Simulation summary

| compound | space group | theory | remark | result |
|---|---|---|---|---|
| GeBrF | Pnma, No. 62 | rev-vdW-DF2 | - | formation energy -1.30 eV/atom |
| ScBC | P-6m2, No. 187 | r2SCAN meta-GGA | - | phonon-limited resistivity at 300 K along the best direction in r2SCAN 7.45 μΩ cm; ratio of the highest to the lowest resistivity by direction in r2SCAN 1.03; phonon-limited resistivity at 77 K by Ziman's formula in r2SCAN 0.18 μΩ cm; rise of the phonon-limited resistivity with temperature at 300 K in r2SCAN 0.57 % per K; Drude lifetime of the electrons at 300 K in r2SCAN 39.7 fs; plasma energy in r2SCAN 4.03 eV |
| K2NiF6 (potassium hexafluoronickelate) | Fm-3m, No. 225 | HSE06 hybrid DFT | - | calculated least direct gap 4.59 eV |
| CaSnAs | P4/nmm, No. 129 | DFT (PBEsol) | - | phonon-limited resistivity at 300 K along the best direction 19.95 μΩ cm; ratio of the highest to the lowest resistivity by direction 4.68; phonon-limited resistivity at 77 K by Ziman's formula 5.43 μΩ cm; rise of the phonon-limited resistivity with temperature at 300 K 0.35 % per K; Drude lifetime of the electrons at 300 K 9.7 fs; plasma energy in PBEsol 4.32 eV |
| Bi3TeS2 | P-3m1, No. 164 | r2SCAN+rVV10 | - | formation energy -0.29 eV/atom |
| ScCo3B2 | P6/mmm, No. 191 | DFT (PBEsol) | - | formation energy -0.61 eV/atom |
| NaBeN | P4/nmm, No. 129 | HSE06 hybrid DFT | - | calculated least direct gap 3.67 eV |
| VRe2 | P-3m1, No. 164 | r2SCAN meta-GGA | - | spin polarisation of the current, negative for the minority spin 0.0 %; lowest plasma frequency of any direction 7.38 eV; highest plasma frequency of any direction 7.79 eV; mean product of resistivity and mean free path 6.0 10⁻¹⁶ Ω m²; resistivity times mean free path, along the best axis 5.8 10⁻¹⁶ Ω m²; resistivity times mean free path, along the worst axis 6.5 10⁻¹⁶ Ω m² |
| Co2NiSi6 | P-3m1, No. 164 | phonons alone in r2SCAN, at 300 K | - | mean free path of electrons at 300 K in r2SCAN 16.8 nm |
| ThOCl | P4/nmm, No. 129 | r2SCAN, for the best-conducting or the mean polarisation | above a zero of ε1 at 1.70 eV that is too damped to count | energy of the lowest plasmon for the best-conducting or the mean polarisation 14.47 eV |
| Pb2Ti3O8 | C2/m, No. 12 | r2SCAN+rVV10 | - | static dielectric constant 52.4 |
| cubic BaZrO3 | Pm-3m | r2SCAN meta-GGA | - | bulk modulus 163 GPa |